ZnBaOS (Cmcm, No. 63), -1% strain applied along the [100] axis; LDA; energy relative to the unstrained structure: 0.662 meV per atom; longitudinal stress in uniaxial tension (+) or compression (−): -1.155 GPa
SrSb2O6 (P-31m, No. 162), constrained to the CaSb2O6 lattice; PBEsol; wavenumber of the lowest-lying optical phonon at the Brillouin zone centre (negative if imaginary): 124.6 1/cm; average ε∞: 3.563; orientationally averaged refractive index in the long-wavelength limit: 1.887; refractive index difference ne − no: -0.170